First-principles data

| formula | space group | theory | 1D u_rms(Rb) at 0 K [Å] | 1D u_rms(Dy) at 0 K [Å] | 1D u_rms(Zn) at 0 K [Å] | 1D u_rms(Te) at 0 K [Å] |
|---|---|---|---|---|---|---|
| RbDyZnTe3 | Cmcm, orthorhombic | r2SCAN+rVV10 | 0.057 | 0.039 | 0.051 | 0.041 |